Calculated properties

compound; theory; new Ni–Si bond length in the first product [Å]; Mayer bond index for the Ni-Si bond formed in the first product; Hirshfeld charge of Ni in the first product [e]; r(H–C) for the bond formed in the second product [Å]; second-product Mayer bond order for the newly created H–C bond
gas-phase silylation NiCp2 + SiH4 → Ni(SiH3)Cp + CpH; ωB97X-D3(BJ); 2.32; 0.95; 0.20; 1.11; 0.92